Computed values

Formula, Space group, System, Theory, Remark, Surface formation energy [J m⁻²]
ZnSiSb2, I-42d, "(110) surface, 6.4 Å film", r2SCAN, -, 0.63
tetragonal BaScAs(101), P4/nmm, 11.9 Å thick, HSE06, doubtful: it includes the strain energy of another functional's geometry, 0.83
rhombohedral Ni₃Fe(112̄0), R3̄m, 4.9 Å thick, EAM (force field), -, 1.97
hexagonal TbH₃O₃(0001), P6₃/m, 7.0 Å thick, MACE-MPA-0 (machine-learned potential), -, 0.59
GdPt2In, P63/mmc, "(10-10) surface, 7.9 Å film", HSE06, doubtful: it includes the strain energy of another functional's geometry, 1.60
monoclinic PbSn₅Se₆(010), C2/m, 12.7 Å thick, r²SCAN+rVV10, -, 0.37
tetragonal Y₂SiS(100), I4₁/amd, 11.2 Å thick, HSE06, doubtful: it includes the strain energy of another functional's geometry, 0.77
orthorhombic ScZr₂Co(100), Pnma, 6.2 Å thick, MACE-MPA-0 (machine-learned potential), -, 1.67
orthorhombic RuNi₅(010), Pmmn, 15.0 Å thick, r2SCAN, -, 2.40
Sc3CoZn2, P4/mmm, "(110) surface, 4.5 Å film", BEEF-vdW, doubtful: it includes the strain energy of another functional's geometry, 1.33
orthorhombic YCuS₂(100), Pnma, 19.9 Å thick, HSE06, -, 0.55
rhombohedral RuPt(112̄0), R3̄m, 5.4 Å thick, r2SCAN, -, 2.44
In5P2AsSb2, Imm2, "(100) surface, 8.7 Å film", SG4, doubtful: it includes the strain energy of another functional's geometry, 0.47
monoclinic InAlPSb(010), Cc, 8.5 Å thick, PET-OMat-S (machine-learned potential), -, 0.52
trigonal Ga₃Al₂SbN₃As₃(101̄0), P31m, 5.1 Å thick, PBEsol, -, 0.41
Sc4SiPS2, I-4m2, "(100) surface, 13.1 Å film", HISS, doubtful: it includes the strain energy of another functional's geometry, 0.77